Computed values

[DFT-PBEsol] Ti4V2CN [P-3m1, no. 164]: density of states N(E) averaged over approximately EF ± 0.2 eV = 1.139 states/eV per atom
[LAK] beta-titanium: density of states N(E) averaged over approximately EF ± 0.2 eV = 2.358 states/eV per atom, mean Fermi speed = 2.829 10⁵ m/s